Simulation summary

Task: estimate the r2SCAN meta-GGA result for In$_{3}$GaP$_{4}$ (I$\bar{4}$2m, #121) (using the In$_{3}$GaSe$_{4}$ cell parameters).
Answer: mean nearest-neighbour (NN) spacing 2.649 Å and ⟨d$_{NN}$⟩ (P site, 2-fold coordination) 2.519 Å